Rh2AuS4 (space group Fd-3m) was studied in r2SCAN, where its interband ε2 (0.5 eV) equals 11, its interband ε2 (0.75 eV) equals 6.1, its interband ε2 (1 eV) equals 3.1, its interband ε2 (1.25 eV) equals 4.1, its interband ε2 (1.5 eV) equals 11 and its interband ε2 (2 eV) equals 12.
InAg2Sr2 (space group C2/m) was studied in r2SCAN, where its interband ε2 (0.5 eV) equals 77, its interband ε2 (0.75 eV) equals 54, its interband ε2 (1 eV) equals 32, its interband ε2 (1.25 eV) equals 23, its interband ε2 (1.5 eV) equals 19 and its interband ε2 (2 eV) equals 11.
Within r2SCAN, InZn3Ni2 (space group P6/mmm) is found to have an interband ε2 (3 eV) of 17 and an interband ε2 (5 eV) of 7.4.
Sr4PtAg3 (space group Pmm2) was studied in r2SCAN, where its interband ε2 (3 eV) equals 5.7 and its interband ε2 (5 eV) equals 2.8.
Within r2SCAN, In4Ga5Sn (space group P4/nmm) is found to have an interband ε2 (0.5 eV) of 170, an interband ε2 (0.75 eV) of 105, an interband ε2 (1 eV) of 95, an interband ε2 (1.25 eV) of 69, an interband ε2 (1.5 eV) of 52 and an interband ε2 (2 eV) of 25.
Rh3SbTe (space group Pmc2_1) was studied in r2SCAN, where its interband ε2 (0.5 eV) equals 37, its interband ε2 (0.75 eV) equals 27, its interband ε2 (1 eV) equals 35, its interband ε2 (1.25 eV) equals 30, its interband ε2 (1.5 eV) equals 26 and its interband ε2 (2 eV) equals 24.
Within r2SCAN, Bi4Au5 (space group I4/mmm) is found to have an interband ε2 (0.5 eV) of 63, an interband ε2 (0.75 eV) of 55, an interband ε2 (1 eV) of 54, an interband ε2 (1.25 eV) of 43, an interband ε2 (1.5 eV) of 40 and an interband ε2 (2 eV) of 28.
Rh3BaGe2 (space group Imma) was studied in r2SCAN, where its interband ε2 (0.5 eV) equals 41, its interband ε2 (0.75 eV) equals 15, its interband ε2 (1 eV) equals 17, its interband ε2 (1.25 eV) equals 21, its interband ε2 (1.5 eV) equals 19 and its interband ε2 (2 eV) equals 19.
Within r2SCAN, Pt6Ni2W (space group C2/m) is found to have an interband ε2 (3 eV) of 17 and an interband ε2 (5 eV) of 7.1.
Pd5Sr6 (space group Immm) was studied in r2SCAN, where its interband ε2 (3 eV) equals 5.8 and its interband ε2 (5 eV) equals 3.3.
Within r2SCAN, Pd3IrB2 (space group Pm) is found to have an interband ε2 (3 eV) of 11 and an interband ε2 (5 eV) of 9.8.
Within r2SCAN, Sn4Cu3PdLa2 (space group P-4m2) is found to have an interband ε2 (3 eV) of 11 and an interband ε2 (5 eV) of 8.0.
GaNi8La3 (space group R3m) was studied in r2SCAN, where its interband ε2 (3 eV) equals 18 and its interband ε2 (5 eV) equals 9.8.
ZnAg2Ca3 (space group P4/mmm) was studied in r2SCAN, where its interband ε2 (0.5 eV) equals 30, its interband ε2 (0.75 eV) equals 13, its interband ε2 (1 eV) equals 6.2, its interband ε2 (1.25 eV) equals 3.7, its interband ε2 (1.5 eV) equals 5.6 and its interband ε2 (2 eV) equals 5.4.
Within r2SCAN, Nb2TaC2 (space group R-3m) is found to have an interband ε2 (3 eV) of 14 and an interband ε2 (5 eV) of 11.
Pd5MgSc2 (space group Pbam) was studied in r2SCAN, where its interband ε2 (0.5 eV) equals 40, its interband ε2 (0.75 eV) equals 36, its interband ε2 (1 eV) equals 41, its interband ε2 (1.25 eV) equals 36, its interband ε2 (1.5 eV) equals 31 and its interband ε2 (2 eV) equals 30.
RhNb6Ta (space group Amm2) was studied in r2SCAN, where its interband ε2 (0.5 eV) equals 82, its interband ε2 (0.75 eV) equals 54, its interband ε2 (1 eV) equals 49, its interband ε2 (1.25 eV) equals 45, its interband ε2 (1.5 eV) equals 37 and its interband ε2 (2 eV) equals 29.
Ga2Pt9Zr (space group P4/mmm) was studied in r2SCAN, where its interband ε2 (3 eV) equals 19 and its interband ε2 (5 eV) equals 9.4.
CuPt4La2P3 (space group P-4m2) was studied in r2SCAN, where its interband ε2 (3 eV) equals 13 and its interband ε2 (5 eV) equals 8.3.
Within r2SCAN, Fe7Sc3B2 (space group R-3m) is found to have an interband ε2 (0.5 eV) of 53, an interband ε2 (0.75 eV) of 47, an interband ε2 (1 eV) of 48, an interband ε2 (1.25 eV) of 40, an interband ε2 (1.5 eV) of 30 and an interband ε2 (2 eV) of 20.
PdCu2GeS4 (space group I-42m) was studied in r2SCAN, where its interband ε2 (0.5 eV) equals 41, its interband ε2 (0.75 eV) equals 19, its interband ε2 (1 eV) equals 12, its interband ε2 (1.25 eV) equals 6.0, its interband ε2 (1.5 eV) equals 6.1 and its interband ε2 (2 eV) equals 2.8.
NiTaB (space group Cmcm) was studied in r2SCAN, where its interband ε2 (0.5 eV) equals 32, its interband ε2 (0.75 eV) equals 32, its interband ε2 (1 eV) equals 30, its interband ε2 (1.25 eV) equals 31, its interband ε2 (1.5 eV) equals 29 and its interband ε2 (2 eV) equals 23.
Within r2SCAN, SnCu3La2 (space group Fmmm) is found to have an interband ε2 (0.5 eV) of 71, an interband ε2 (0.75 eV) of 53, an interband ε2 (1 eV) of 38, an interband ε2 (1.25 eV) of 22, an interband ε2 (1.5 eV) of 18 and an interband ε2 (2 eV) of 14.
In4AgNi (space group P4/mmm) was studied in r2SCAN, where its interband ε2 (0.5 eV) equals 73, its interband ε2 (0.75 eV) equals 41, its interband ε2 (1 eV) equals 21, its interband ε2 (1.25 eV) equals 15, its interband ε2 (1.5 eV) equals 15 and its interband ε2 (2 eV) equals 30.